DFT results

Crystal & Symmetry & System & Theory & Result \\
\hline
Ti-Pd-Sn compound TiPd$_{2}$Sn & - & (110) film, thickness ≈ 9 Å, Pt substituted for the outermost Pd & PBEsol & density of states within about 0.2 eV of the Fermi level 0.762 states/eV per atom \\
V$_{2}$CS & R$\bar{3}$m & - & r2SCAN & lattice constant a 3.108 Å; lattice constant c 16.40 Å \\
Sr-Ag-Ga-Al compound Sr$_{2}$Ag$_{3}$GaAl$_{4}$ & P$\bar{4}$m2 & neutral Ga interstitial (Ga$_{i}$), 30-atom simulation cell & LDA & density of states within about 0.4 eV of the Fermi level 0.412 states/eV per atom \\
strontium silver selenide SrAg$_{5}$Se$_{4}$ & Immm & (100)-oriented surface, 4.2 Å thick & r2SCAN & density of states within about 0.2 eV of the Fermi level 0.512 states/eV per atom \\